DFT results

A Zn atom (bonded to 5 O; 3.86 Å from the defect) at interstitial H (charge +1; as a hydroxyl; nearest metals Zn at 2.2 Å, Zn at 2.4 Å, Zn at 2.6 Å, Zn at 2.7 Å and In at 2.8 Å) in amorphous oxide of In and Zn in the atomic ratio 1:5 was studied in LAK on r2SCAN geometries (remark: such values missed their lab check; a learned potential made the glass), where its ⁶⁷Zn NQCC (C_Q) equals 19.3 MHz.

Within HSE06 on r2SCAN geometries, a Zn atom (bonded to 4 O; 3.16 Å from the defect) at an O vacancy holding one H (charge -1; as H on metal; the missing O was bonded to 5 Zn; nearest metals Zn at 2.0 Å, Zn at 2.0 Å, Zn at 2.2 Å, Zn at 2.4 Å and Zn at 2.5 Å) in amorphous oxide of Ga and Zn in the atomic ratio 1:5 (remark: such values missed their lab check; a learned potential made the glass; it may ionize in a larger cell; metals trap two of the electrons, and in HSE06 such forms are almost never as stable as charge +1) is found to have a ⁶⁷Zn NQCC (C_Q) of -12.6 MHz.

A Zn atom (bonded to 4 O; 2.72 Å from the defect) at interstitial H (charge -1; as a hydroxyl; nearest metals Zn at 2.6 Å, Ga at 2.6 Å, Zn at 2.7 Å, Zn at 2.8 Å and Ga at 2.9 Å) in amorphous oxide of Ga and Zn in the atomic ratio 1:1 was studied in LAK on r2SCAN geometries (remark: such values missed their lab check; a learned potential made the glass; metals trap two of the electrons; the sign means little, as η is near 1), where its ⁶⁷Zn NQCC (C_Q) equals 21.7 MHz.